formula  method  remark  result
GaN with an a-AlDyO3 overlayer  dielectric-dependent PBE0  a learned potential made the glass; 4f levels left out  calculated Eg of the dielectric 6.30 eV
Sr4P2O(001) [I4/mmm] grown on CdO(100) [Fm-3m]  r2SCAN+rVV10 with HSE06 band edges  -  ΔEv (Sr4P2O relative to CdO) 1.34 eV; ΔEc (Sr4P2O relative to CdO) 2.37 eV
InAs/In0.5625Ga0.4375As0.375Sb0.625 on GaSb(001)  HSE06+SOC  -  ΔEc (In0.5625Ga0.4375As0.375Sb0.625 relative to InAs) 0.447 eV; ΔEv (InAs relative to In0.5625Ga0.4375As0.375Sb0.625) -0.481 eV; calculated energy gap of InAs 0.263 eV; calculated energy gap of In0.5625Ga0.4375As0.375Sb0.625 0.229 eV
MgSe0.8125Te0.1875/MgSe on MgSe0.8125Te0.1875(001)  HSE06+SOC  -  ΔEc (MgSe relative to MgSe0.8125Te0.1875) -0.0329 eV; ΔEv (MgSe0.8125Te0.1875 relative to MgSe) 0.462 eV; calculated energy gap of MgSe0.8125Te0.1875 3.01 eV; calculated energy gap of MgSe 3.44 eV
Ru on GaSb(001)  r2SCAN meta-GGA  -  interfacial energy 1.21 J/m²
β-(Al0.25Ga0.75)2O3/β-AlGaO3, pseudomorphic on β-(Al0.25Ga0.75)2O3(−201)  a dielectric-dependent hybrid+SOC  -  ΔEc (β-AlGaO3 relative to β-(Al0.25Ga0.75)2O3) 0.506 eV; calculated energy gap of β-(Al0.25Ga0.75)2O3 5.55 eV; calculated energy gap of β-AlGaO3 6.23 eV
Na2Se(110) [Fm-3m] on a CaH2(100) [Pnma] substrate  r2SCAN+rVV10  -  W_sep 0.630 J/m²; shortest interatomic distance across the interface 2.14 Å; interfacial dipole -0.902 eV
Pm-3n W(111) on P63/mmc C(0001)  r2SCAN+rVV10  -  W_sep 1.27 J/m²; shortest interatomic distance across the interface 2.32 Å; ΔΦ (W relative to C) -0.0646 eV
KHoS2(0001) [R-3m] grown on Al2O3(0001) [R-3c]  r2SCAN+rVV10 with HSE06 band edges  4f levels left out  ΔEv (KHoS2 relative to Al2O3) 2.63 eV; ΔEc (KHoS2 relative to Al2O3) -2.39 eV
Te2O5(100) [P2_1] grown on NaTmS2(0001) [R-3m]  r2SCAN+rVV10 with HSE06 band edges  4f levels left out  ΔEv (Te2O5 relative to NaTmS2) -0.885 eV; ΔEc (Te2O5 relative to NaTmS2) -0.717 eV
NbGa3(112) [I4/mmm] on a TiAl3(112) [I4/mmm] substrate  r2SCAN+rVV10  -  W_sep 3.58 J/m²; shortest interatomic distance across the interface 2.63 Å; ΔΦ (NbGa3 relative to TiAl3) 0.121 eV
Pt(111) [Fm-3m] on a Sr4As2O(001) [I4/mmm] substrate  r2SCAN+rVV10  -  shortest interatomic distance across the interface 2.50 Å; interfacial dipole 3.26 eV
YCuO2(11-20) [P6_3/mmc] on a BaHfN2(001) [P4/nmm] substrate  r2SCAN+rVV10  -  W_sep 1.50 J/m²; shortest interatomic distance across the interface 1.91 Å; interfacial dipole 1.36 eV
1L SnS2 on a Mo(100) electrode  r2SCAN+rVV10 with HSE06 band edges  the sheet didn't stay whole; this method failed a lab check: a barrier's change between two contacts, against spectra  n-type Schottky barrier 0.609 eV; p-type Schottky barrier 1.85 eV
R-3m RbLuSe2(10-14) on F-43m InP(110)  r2SCAN+rVV10  -  W_sep 0.643 J/m²; shortest interatomic distance across the interface 2.72 Å; interfacial dipole -1.08 eV
P4/mmm TiAl(110) on Pnnm RuSb2(010)  r2SCAN+rVV10 with HSE06 band edges  this method failed a lab check: a barrier's change between two metals on one substrate  n-type Schottky barrier -0.131 eV; p-type Schottky barrier 0.653 eV